DFT results

PBEsol predicts that tetragonal Ag-Ni-Zn compound AgNi4Zn5 (space group P4/mmm, No. 123) has a lowest ω_opt(Γ) (< 0 if imaginary) of 58.91 cm-1, a phonon resistivity ρph perpendicular to c at room temperature of 5.912 μΩ·cm, a c-axis ρe-ph at room temperature of 3.883 μΩ·cm, an electron-phonon coupling parameter of 0.169 and an electron mean free path (EMFP) at room temperature of 22.59 nm. PBEsol predicts that cubic Mg-In compound Mg7In (space group Fm-3m, No. 225) has a lowest ω_opt(Γ) (< 0 if imaginary) of 88.07 cm-1, an electron-phonon coupling parameter of 0.334 and an electron mean free path (EMFP) at room temperature of 17.12 nm. PET-MAD-S 1.6 (machine-learned potential) gives monoclinic KAsF4 (space group C2, No. 5) a lowest ω_opt(Γ) (< 0 if imaginary) of 94.62 cm-1. r2SCAN gives monoclinic sodium calcium hafnium telluride Na2CaHfTe4 (space group P2/m, No. 10) (-2.4% biaxial strain parallel to (001)) a lowest ω_opt(Γ) (< 0 if imaginary) of 51.48 cm-1.